B at the Σ9 (114)[1-10] symmetric tilt grain boundary in bcc Mo, one solute atom per 0.84 nm²; DFT-PBEsol (remark: the same calculation in r2SCAN missed its lab check); ΔE_seg for the lowest-energy segregation site, bulk Mo interstitial reference (negative = attractive) -3.46 eV